Simulation summary

Formula & Symmetry & System & Functional & Result \\
\hline
LaPtIn3 & I4mm & - & GGA-PBEsol & lowest optical phonon at the zone centre (negative if imaginary) 32.87 cm⁻¹ \\
Ti3SiGe4 & Amm2 & on the lattice of Sn3SiGe4 & r²SCAN & mean distance to the nearest neighbour 2.567 Å; mean distance from the Ti site to its 4 nearest neighbours 2.622 Å \\
MgTiIrIn & F-43m & - & GGA-PBEsol & electron effective mass 1.96 electron masses \\
TiPd2Sb & P4/mmm & - & GGA-PBEsol & density of states within about 0.2 eV of the Fermi level 0.602 states/eV per atom; mean Fermi velocity 3.192 10⁵ m/s; shear modulus (Hill average) 54.26 GPa; Young's modulus (Hill average) 146.6 GPa; elastic constant C11 216.8 GPa; elastic constant C12 145.5 GPa \\
AsSeCl & P6_3mc & - & r2SCAN+D3(BJ) & formation energy -0.43 eV per atom \\
InGa3Sb3As & Pmm2 & - & GGA-PBEsol & volume 28.4 Å³ per atom \\
ordered In1.5Ga0.5O3 & R3 & - & r²SCAN & static dielectric constant 13.1 \\
ordered InTe0.5S2.5 & P1 & - & BLYP & calculated band gap 1.75 eV \\
TiSiO4 & I-4 & -1% biaxial strain in the (001) plane & HSE & calculated band gap 5.88 eV \\
Ga3BN2P2 & Pm & - & GGA-PBEsol & bulk modulus 135 GPa \\
GaB2N2P & I-4m2 & biaxially strained by +2.4% in the (001) plane, cell otherwise fixed & GGA-PBEsol & lowest optical phonon at the zone centre (negative if imaginary) 210.5 cm⁻¹ \\
La2InGa & Fm-3m & - & SevenNet-0 (machine-learned potential) & lowest optical phonon at the zone centre (negative if imaginary) 62.95 cm⁻¹ \\